Calculated properties

We ran r²SCAN+U on LiNiMnRuO6 (R3, no. 146) and found that its bulk modulus K is 148 GPa.